Simulation summary

Ag2CaS4Si (space group I222, orthorhombic); optB88-vdW; mean electron mass: 0.25 electron masses
AgO3P (space group C2/m, monoclinic); HISS+SOC; mean electron mass: 0.52 electron masses
CaF6LiSc (space group P-6, hexagonal); DFT (PBEsol) (remark: doubtful); mean electron mass: 4.37 electron masses
ordered Mg0.5Hg0.5S (space group Pmc21, orthorhombic); HSEsol; mean electron mass: 0.19 electron masses
CaGa2Se4 (space group P-42m); HISS; mean electron mass: 0.21 electron masses
K4Na4SOSe2 (space group I4mm); DFT (PBEsol); mean electron mass: 0.28 electron masses
Li2NaRh3Sn3Zr3 (space group Imm2, orthorhombic); r2SCAN meta-GGA (remark: doubtful); mean electron mass: 2.27 electron masses
K2OSe5Sn2 (space group P1, triclinic); DFT (PBEsol) (remark: doubtful: it relaxed to a cell whose proportions differ from the given one's by over 8%); mean electron mass: 0.73 electron masses
ordered Sc0.5In0.5N (space group Pmmn, orthorhombic); DFT (PBEsol); mean electron mass: 0.82 electron masses
LuAlCO (space group P63mc); DFT (PBEsol); mean electron mass: 0.43 electron masses
AlNaSe2 (space group I-42d, tetragonal); DFT (PBEsol); mean electron mass: 0.21 electron masses
Ba3HfTi2O9 (space group P-3m1); DFT (PBEsol); mean electron mass: 0.62 electron masses
GeN4Y2Zn (space group I-4, tetragonal); r2SCAN meta-GGA; mean electron mass: 0.43 electron masses
AsIn3P2 (space group Imm2, orthorhombic); TM; mean electron mass: 0.04 electron masses
AsFrNa2Te4 (space group I-42m, tetragonal); r²SCAN+D3(BJ); mean electron mass: 0.56 electron masses
AsPPdRb2 (space group P21/m, monoclinic); optB88-vdW (remark: doubtful); mean electron mass: 0.57 electron masses